According to hybrid DFT (HSE06), trigonal potassium tellurate(IV) (space group P3̄) has a calculated E_g of 4.76 eV.
At the r²SCAN+U level, cubic Mg₂FeO₄ (space group Fd3̄m) shows an optical absorption per unit volume of a small spherical particle in water between 400 and 700 nm of 3.1 μm²/μm³ and an optical absorption per unit volume of a small spherical particle in water between 700 and 1350 nm of 39 μm²/μm³.
At the r²SCAN+rVV10 level, GaTi4Te8 (space group F-43m) shows a ΔH_f of -0.77 eV per atom.
At the DFT (r2SCAN) level, monoclinic Ge(PO₄)(OH) (space group P2₁/c) shows a NN H–O separation of 0.98 Å, a NN P–O separation of 1.53 Å and a NN Ge–O separation of 1.84 Å.
At the r²SCAN+U level, quadruple perovskite BiMn₇O₁₂ (space group Cm) shows a logarithmic volume derivative of the magnetic moment of 0.09 and a modulus of hydrostatic compression of 166 GPa.
According to DFT (r2SCAN), orthorhombic Hf₂ZrIrAu₂Al₃ (space group Amm2) has a g(E_F) of 0.43 per eV per atom.
According to DFT (r2SCAN), orthorhombic LiCaHg (space group Cmcm) has a mean Bader charge on lithium atoms of 0.85 e, a mean Bader charge on calcium atoms of 1.33 e and a mean Bader charge on mercury atoms of -2.18 e.
According to hybrid DFT (HSE06), tetragonal K₂SeI₆ (space group I4/m) has a calculated E_g of 1.77 eV.